We ran HSE06+SOC on Ge/Si₀.₁₈₇₅Ge₀.₈₁₂₅ on Si₀.₂₅Ge₀.₇₅(110) and found that its band offset CBM(Si₀.₁₈₇₅Ge₀.₈₁₂₅) − CBM(Ge) is 0.0728 eV, its band offset VBM(Ge) − VBM(Si₀.₁₈₇₅Ge₀.₈₁₂₅) is 0.195 eV, its calculated Eg(Ge) is 0.646 eV and its calculated Eg(Si₀.₁₈₇₅Ge₀.₈₁₂₅) is 0.914 eV.